First-principles data

Task: estimate the r2SCAN on r2SCAN+rVV10 geometries result for a surface W atom (bonded to 10 W, and to N of the adsorbate; 0.1 Å above the adsorbate-free surface's top heavy atom; one of 2 alike) beside intact adsorbed 1,2,4-triazole on bare W(110) surface (coverage 0.88 × 10¹⁴ cm⁻²).
Answer: Bader charge of W (ground state) 0.32 e and Bader charge of W (with the core hole, counting its charge) -0.25 e